Relaxed structures from a DFT study of CH2CCHCCH adsorbed on Ir(100)

They can include metastable forms and reference structures, such as a clean host or a free molecule. Learned potentials proposed many of the starting structures, and made any amorphous part.

A slab (C5H4Ir80), relaxed in rev-vdW-DF2 with the first 48 atoms held:
89
Lattice="10.9144 0 0 0 10.9144 0 0 0 25" pbc="T T F"
Ir 0 0 6
Ir 2.729 0 6
Ir 5.457 0 6
Ir 8.186 0 6
Ir 0 2.729 6
Ir 2.729 2.729 6
Ir 5.457 2.729 6
Ir 8.186 2.729 6
Ir 0 5.457 6
Ir 2.729 5.457 6
Ir 5.457 5.457 6
Ir 8.186 5.457 6
Ir 0 8.186 6
Ir 2.729 8.186 6
Ir 5.457 8.186 6
Ir 8.186 8.186 6
Ir 1.364 1.364 7.929
Ir 4.093 1.364 7.929
Ir 6.822 1.364 7.929
Ir 9.55 1.364 7.929
Ir 1.364 4.093 7.929
Ir 4.093 4.093 7.929
Ir 6.822 4.093 7.929
Ir 9.55 4.093 7.929
Ir 1.364 6.822 7.929
Ir 4.093 6.822 7.929
Ir 6.822 6.822 7.929
Ir 9.55 6.822 7.929
Ir 1.364 9.55 7.929
Ir 4.093 9.55 7.929
Ir 6.822 9.55 7.929
Ir 9.55 9.55 7.929
Ir 0 0 9.859
Ir 2.729 0 9.859
Ir 5.457 0 9.859
Ir 8.186 0 9.859
Ir 0 2.729 9.859
Ir 2.729 2.729 9.859
Ir 5.457 2.729 9.859
Ir 8.186 2.729 9.859
Ir 0 5.457 9.859
Ir 2.729 5.457 9.859
Ir 5.457 5.457 9.859
Ir 8.186 5.457 9.859
Ir 0 8.186 9.859
Ir 2.729 8.186 9.859
Ir 5.457 8.186 9.859
Ir 8.186 8.186 9.859
Ir 1.368 1.375 11.815
Ir 4.094 1.36 11.82
Ir 6.819 1.362 11.813
Ir 9.549 1.357 11.835
Ir 1.347 4.106 11.834
Ir 4.09 4.094 11.818
Ir 6.821 4.089 11.819
Ir 9.543 4.093 11.842
Ir 1.37 6.805 11.81
Ir 4.089 6.812 11.817
Ir 6.817 6.816 11.803
Ir 9.558 6.812 11.827
Ir 9.549 9.543 11.807
Ir 1.38 9.569 11.791
Ir 4.099 9.556 11.815
Ir 6.821 9.553 11.816
Ir 2.722 0.005 13.639
Ir 5.466 0.004 13.641
Ir 0.007 2.719 13.641
Ir 2.729 2.727 13.638
Ir 5.459 2.724 13.638
Ir 8.175 2.719 13.645
Ir 2.731 5.456 13.646
Ir 5.462 5.451 13.638
Ir 0.115 8.221 13.639
Ir 2.741 8.193 13.624
Ir 5.433 8.184 13.628
Ir 8.162 5.456 13.721
Ir 8.068 8.168 13.702
Ir 8.209 10.888 13.725
Ir 10.892 10.899 13.717
Ir 0.032 5.479 13.796
C 9.667 8.626 15.056
C 9.349 6.089 15.25
C 9.569 10.084 15.167
C 8.974 7.496 15.601
C 10.336 5.288 15.895
H 10.147 4.226 16.07
H 9.533 10.562 16.158
H 8.303 7.597 16.465
H 0.093 5.769 16.615

A slab (C5H4Ir80), relaxed in rev-vdW-DF2 with the first 48 atoms held:
89
Lattice="10.9144 0 0 0 10.9144 0 0 0 25" pbc="T T F"
Ir 0 0 6
Ir 2.729 0 6
Ir 5.457 0 6
Ir 8.186 0 6
Ir 0 2.729 6
Ir 2.729 2.729 6
Ir 5.457 2.729 6
Ir 8.186 2.729 6
Ir 0 5.457 6
Ir 2.729 5.457 6
Ir 5.457 5.457 6
Ir 8.186 5.457 6
Ir 0 8.186 6
Ir 2.729 8.186 6
Ir 5.457 8.186 6
Ir 8.186 8.186 6
Ir 1.364 1.364 7.929
Ir 4.093 1.364 7.929
Ir 6.822 1.364 7.929
Ir 9.55 1.364 7.929
Ir 1.364 4.093 7.929
Ir 4.093 4.093 7.929
Ir 6.822 4.093 7.929
Ir 9.55 4.093 7.929
Ir 1.364 6.822 7.929
Ir 4.093 6.822 7.929
Ir 6.822 6.822 7.929
Ir 9.55 6.822 7.929
Ir 1.364 9.55 7.929
Ir 4.093 9.55 7.929
Ir 6.822 9.55 7.929
Ir 9.55 9.55 7.929
Ir 0 0 9.859
Ir 2.729 0 9.859
Ir 5.457 0 9.859
Ir 8.186 0 9.859
Ir 0 2.729 9.859
Ir 2.729 2.729 9.859
Ir 5.457 2.729 9.859
Ir 8.186 2.729 9.859
Ir 0 5.457 9.859
Ir 2.729 5.457 9.859
Ir 5.457 5.457 9.859
Ir 8.186 5.457 9.859
Ir 0 8.186 9.859
Ir 2.729 8.186 9.859
Ir 5.457 8.186 9.859
Ir 8.186 8.186 9.859
Ir 1.365 1.365 11.818
Ir 4.089 1.367 11.806
Ir 6.821 1.361 11.8
Ir 9.556 1.362 11.822
Ir 1.344 4.104 11.835
Ir 4.085 4.095 11.815
Ir 6.819 4.094 11.811
Ir 9.547 4.098 11.842
Ir 1.363 6.813 11.82
Ir 4.093 6.812 11.814
Ir 6.819 6.815 11.807
Ir 9.551 6.82 11.833
Ir 6.827 9.537 11.814
Ir 9.543 9.55 11.829
Ir 1.374 9.566 11.796
Ir 4.105 9.551 11.807
Ir 2.741 0.006 13.635
Ir 5.45 0.005 13.63
Ir 8.14 0.04 13.635
Ir 0.003 2.698 13.641
Ir 2.731 2.724 13.636
Ir 5.452 2.723 13.631
Ir 8.169 2.724 13.63
Ir 2.735 5.453 13.646
Ir 5.456 5.451 13.636
Ir 2.769 8.193 13.622
Ir 5.454 8.184 13.631
Ir 8.144 5.449 13.719
Ir 0.162 8.182 13.686
Ir 10.885 10.905 13.742
Ir 0.035 5.466 13.792
Ir 8.103 8.224 13.759
C 9.62 8.495 15.12
C 9.326 5.97 15.263
C 10.512 9.579 15.277
C 8.933 7.356 15.64
C 10.335 5.177 15.88
H 10.169 4.106 16.028
H 0.168 9.694 16.209
H 8.271 7.445 16.51
H 0.078 5.652 16.618

A slab (C5H4Ir80), relaxed in rev-vdW-DF2 with the first 48 atoms held:
89
Lattice="10.9144 0 0 0 10.9144 0 0 0 25" pbc="T T F"
Ir 0 0 6
Ir 2.729 0 6
Ir 5.457 0 6
Ir 8.186 0 6
Ir 0 2.729 6
Ir 2.729 2.729 6
Ir 5.457 2.729 6
Ir 8.186 2.729 6
Ir 0 5.457 6
Ir 2.729 5.457 6
Ir 5.457 5.457 6
Ir 8.186 5.457 6
Ir 0 8.186 6
Ir 2.729 8.186 6
Ir 5.457 8.186 6
Ir 8.186 8.186 6
Ir 1.364 1.364 7.929
Ir 4.093 1.364 7.929
Ir 6.822 1.364 7.929
Ir 9.55 1.364 7.929
Ir 1.364 4.093 7.929
Ir 4.093 4.093 7.929
Ir 6.822 4.093 7.929
Ir 9.55 4.093 7.929
Ir 1.364 6.822 7.929
Ir 4.093 6.822 7.929
Ir 6.822 6.822 7.929
Ir 9.55 6.822 7.929
Ir 1.364 9.55 7.929
Ir 4.093 9.55 7.929
Ir 6.822 9.55 7.929
Ir 9.55 9.55 7.929
Ir 0 0 9.859
Ir 2.729 0 9.859
Ir 5.457 0 9.859
Ir 8.186 0 9.859
Ir 0 2.729 9.859
Ir 2.729 2.729 9.859
Ir 5.457 2.729 9.859
Ir 8.186 2.729 9.859
Ir 0 5.457 9.859
Ir 2.729 5.457 9.859
Ir 5.457 5.457 9.859
Ir 8.186 5.457 9.859
Ir 0 8.186 9.859
Ir 2.729 8.186 9.859
Ir 5.457 8.186 9.859
Ir 8.186 8.186 9.859
Ir 1.367 1.36 11.827
Ir 4.09 1.371 11.82
Ir 6.825 1.368 11.843
Ir 9.548 1.356 11.833
Ir 1.384 4.107 11.793
Ir 4.096 4.094 11.815
Ir 6.833 4.071 11.839
Ir 9.545 4.09 11.816
Ir 1.365 6.835 11.807
Ir 4.095 6.816 11.805
Ir 6.825 6.803 11.813
Ir 9.542 6.823 11.812
Ir 6.827 9.544 11.804
Ir 1.344 9.56 11.82
Ir 4.088 9.55 11.801
Ir 9.537 9.553 11.823
Ir 8.185 5.442 13.648
Ir 0.008 5.503 13.621
Ir 2.738 5.471 13.633
Ir 5.455 5.452 13.637
Ir 2.732 8.179 13.631
Ir 5.45 8.171 13.63
Ir 8.173 8.156 13.636
Ir 10.911 8.186 13.635
Ir 2.759 10.873 13.634
Ir 5.43 10.893 13.618
Ir 2.737 2.706 13.737
Ir 5.443 2.734 13.651
Ir 0.009 2.897 13.671
Ir 8.243 2.714 13.763
Ir 8.128 10.829 13.751
Ir 0.031 10.85 13.768
C 0.336 1.462 15.118
C 8.714 1.313 15.266
C 1.42 2.35 15.272
C 10.075 0.86 15.651
C 7.635 0.532 15.805
H 6.645 0.979 15.909
H 1.526 2.932 16.198
H 10.145 0.183 16.513
H 7.859 10.647 16.521

A slab (C5H4Ir80), relaxed in rev-vdW-DF2 with the first 48 atoms held:
89
Lattice="10.9144 0 0 0 10.9144 0 0 0 25" pbc="T T F"
Ir 0 0 6
Ir 2.729 0 6
Ir 5.457 0 6
Ir 8.186 0 6
Ir 0 2.729 6
Ir 2.729 2.729 6
Ir 5.457 2.729 6
Ir 8.186 2.729 6
Ir 0 5.457 6
Ir 2.729 5.457 6
Ir 5.457 5.457 6
Ir 8.186 5.457 6
Ir 0 8.186 6
Ir 2.729 8.186 6
Ir 5.457 8.186 6
Ir 8.186 8.186 6
Ir 1.364 1.364 7.929
Ir 4.093 1.364 7.929
Ir 6.822 1.364 7.929
Ir 9.55 1.364 7.929
Ir 1.364 4.093 7.929
Ir 4.093 4.093 7.929
Ir 6.822 4.093 7.929
Ir 9.55 4.093 7.929
Ir 1.364 6.822 7.929
Ir 4.093 6.822 7.929
Ir 6.822 6.822 7.929
Ir 9.55 6.822 7.929
Ir 1.364 9.55 7.929
Ir 4.093 9.55 7.929
Ir 6.822 9.55 7.929
Ir 9.55 9.55 7.929
Ir 0 0 9.859
Ir 2.729 0 9.859
Ir 5.457 0 9.859
Ir 8.186 0 9.859
Ir 0 2.729 9.859
Ir 2.729 2.729 9.859
Ir 5.457 2.729 9.859
Ir 8.186 2.729 9.859
Ir 0 5.457 9.859
Ir 2.729 5.457 9.859
Ir 5.457 5.457 9.859
Ir 8.186 5.457 9.859
Ir 0 8.186 9.859
Ir 2.729 8.186 9.859
Ir 5.457 8.186 9.859
Ir 8.186 8.186 9.859
Ir 1.352 1.359 11.813
Ir 4.091 1.366 11.827
Ir 6.833 1.355 11.83
Ir 9.543 1.368 11.83
Ir 1.373 4.085 11.808
Ir 4.103 4.098 11.807
Ir 6.823 4.095 11.804
Ir 9.549 4.092 11.806
Ir 1.375 6.808 11.804
Ir 4.092 6.82 11.813
Ir 6.833 6.843 11.826
Ir 9.55 6.817 11.814
Ir 9.548 9.543 11.829
Ir 1.364 9.553 11.818
Ir 4.091 9.552 11.812
Ir 6.82 9.554 11.816
Ir 5.449 -0.001 13.635
Ir 5.463 2.744 13.639
Ir 8.179 2.77 13.635
Ir 0.004 5.436 13.629
Ir 2.736 5.447 13.633
Ir 5.46 5.458 13.633
Ir 8.183 5.45 13.634
Ir 0.034 8.12 13.613
Ir 2.739 8.184 13.637
Ir 5.437 8.188 13.636
Ir 2.729 0.035 13.719
Ir 2.731 2.726 13.705
Ir 10.906 2.769 13.701
Ir 8.164 8.139 13.692
Ir 8.108 0.082 13.791
Ir 0.071 10.737 13.773
C 0.552 1.424 15.122
C 2.019 1.457 15.183
C 9.441 10.882 15.295
H 8.938 8.765 15.54
C 8.504 9.815 15.56
C 10.646 0.477 15.851
H 2.534 1.438 16.156
H 7.746 9.927 16.341
H 0.167 10.846 16.698
